DFT results

[r2SCAN+rVV10//rev-vdW-DF2] CCCCC(a) → CCC(a) + C2(a) at the Si-terminated MoSi2(112) surface, tetragonal polymorph (remark: not checked against measurements; the surface itself rearranges): surface reaction energy ΔE, each adsorbate in its own cell = 0.67 eV
[RPBE//rev-vdW-DF2] reaction CNH2* → NH2* + C* on Si-terminated C54-TiSi2(111) (remark: not checked against measurements; the surface itself rearranges): surface reaction energy ΔE, each adsorbate in its own cell = -0.97 eV